Simulation summary

Ni3GeSi2 (space group Pmm2) | PBE | average volume per atom: 12.3 Å3/atom
NbTiN2 (space group P4/mmm), +0.8% biaxial strain in the (110) plane | r²SCAN | ε_zz (z normal to the (110) plane): -0.308 %
Rb2SiF6 (space group Fm-3m), -0.5% uniaxial strain along [111] | PET-MAD-S 1.6 (machine-learned potential) | average volume per atom: 16.5 Å3/atom
CdI2-type HfSe2, at 2 GPa | PBE+D3(BJ) | lattice parameter along the a axis: 3.676 Å | unit cell dimension c: 5.899 Å | density ρ: 8.091 g/cm³ | avg. NN distance r_NN: 2.655 Å | shortest bond length from Se to its first coordination sphere: 2.655 Å | longest Se–X distance (X = first-shell neighbor): 2.655 Å; vs experimental value: HfSe2 (P-3m1) at ambient pressure: a = 3.747 Å, density = 7.46 g/cm³